Calculated properties

La4RuCu (Cmmm) / HSE06 / calculated electronic band gap: 0.00 eV
Fe2Si (P-3m1), +1% (0001) biaxial strain / LDA / calculated electronic band gap: 0.00 eV
InGaAlBAs2N2 (P1) / PBEsol / bulk modulus K: 77 GPa
PbHg4Se2Te3 (I-4m2) / rev-vdW-DF2 / formation energy per atom: -0.07 eV atom⁻¹